formula & symmetry & system & theory & remark & shortest Pt–Pt bond length at peak stress among bonds present in the unstrained crystal [Å] & length of the longest original Pt–Pt bond at the stress maximum [Å] \\
\hline
Pt & Fm$\bar{3}$m & under uniaxial tension along [110], all other stress components relaxed & r²SCAN & a lower, probably false magnetic state was set aside & 2.76 & 2.87 \\